Computed values

Crystal; Symmetry; Case; Theory; Remark; Result
Na2YScS4; P-3m1; -; HSE03; -; theoretical direct gap Eg,dir 3.276 eV
SrMg2Ti2O7; #44; external pressure of 4 GPa; rigid-ion Morse (force field); doubtful; volume 11 Å^3/atom
aluminum niobate (AlNbO4); #216; -; HSE06; -; volume 23 Å^3/atom
ScCu2; P6/mmm; -; RPA@r2SCAN; -; formation energy from the elements -0.2 eV atom⁻¹
Cu2CdSiS2Te2; #5; [001] axis strained uniaxially by +1%; AM05+U; -; volume 23 Å^3/atom
Rb2PtP2; #63; -; PBEsol; -; formation energy from the elements -0.5 eV atom⁻¹
LaNiZnGa2; #119; -; optB88-vdW; -; DOS within ~0.2 eV of EF 0.791 states/eV per atom
Sr2BeN2; #139; -; PBEsol; without LO-TO splitting; top zone-centre optical mode 1189 cm⁻¹